Calculations on La2Ag2Ti3O10 (I4/mmm) with HSE06 yield a computed lowest direct bandgap of 3.73 eV and a computed electronic band gap Eg with SOC included of 3.32 eV. Calculations on Sc4Al3Ge (Pmm2) with r2SCAN yield a CIELAB lightness of 72, an a* value of 2, a CIE b* of 1 and a CIE 1976 a,b chroma of 2.